With transition-state theory on RPBE with r2SCAN+rVV10's prefactor, we obtain for a stepped Cu(100) surface with a single Bi adatom at a close-packed step (remark: the same calculation in r2SCAN+rVV10 missed its lab check on barriers; the prefactor is assumed, and may be tenfold off) a push-out rate per path for descending the step at 25 °C of 4000 s⁻¹, a push-out rate per path for descending the step at 100 °C of 220000 s⁻¹, a push-out rate per path for descending the step at 250 °C of 2.1e+07 s⁻¹ and a push-out rate per path for descending the step at 400 °C of 2.6e+08 s⁻¹. Calculations on a stepped Rh(100) surface with a single Ti adatom at a close-packed step with transition-state theory on r2SCAN+rVV10 with PBEsol's prefactor (remark: this method missed its lab check on barriers; the program warned about an electronic state; the slab's magnetism may be an artefact; the prefactor is assumed, and may be tenfold off) yield a push-out rate per path for descending the step at 25 °C of 0.69 s⁻¹, a push-out rate per path for descending the step at 100 °C of 230 s⁻¹, a push-out rate per path for descending the step at 250 °C of 180000 s⁻¹ and a push-out rate per path for descending the step at 400 °C of 7e+06 s⁻¹. Calculations on a single adatom of Fe at a step of type A (square microfacet) on Pd(111) with transition-state theory on RPBE with PBEsol's prefactor (remark: the same calculation in r2SCAN+rVV10 missed its lab check on barriers; the adatom is metastable, as it's lower once it enters or rearranges the surface; the slab's magnetism may be an artefact; the prefactor is assumed, and may be tenfold off; only a scale, as the barrier is under 3 kT) yield a push-out rate per path for descending the step at 25 °C of 4.5e+11 s⁻¹, a push-out rate per path for descending the step at 100 °C of 6.7e+11 s⁻¹, a push-out rate per path for descending the step at 250 °C of 1e+12 s⁻¹ and a push-out rate per path for descending the step at 400 °C of 1.3e+12 s⁻¹. Calculations on a stepped Pt(100) surface with a single Sn adatom at a close-packed step with transition-state theory on r2SCAN+rVV10 (remark: this method missed its lab check on barriers; the program warned about an electronic state; the prefactor is assumed, and may be tenfold off) yield a push-out rate per path for descending the step at 25 °C of 3.2e-05 s⁻¹, a push-out rate per path for descending the step at 100 °C of 0.080 s⁻¹, a push-out rate per path for descending the step at 250 °C of 600 s⁻¹ and a push-out rate per path for descending the step at 400 °C of 84000 s⁻¹.